When SbNS2Cl6 (Immm) (at 1.5 GPa) is calculated with HSE06+D3, the longest distance from S to its first shell of neighbours is 1.473 Å and the change in volume is -10.62 %.

When Cu2AlBSe4 (I-4) (+1.5% uniaxial strain along [001]) is calculated with DFT (r2SCAN), the volume is 19.3 Å³/atom.

When V₃Ag (Cmmm) is calculated with DFT (r2SCAN), the volume is 14.2 Å³/atom.

We ran GFN1-xTB (tight binding) on Al₆PAs₅ (P4̄m2) and found that its volume is 21.6 Å³/atom.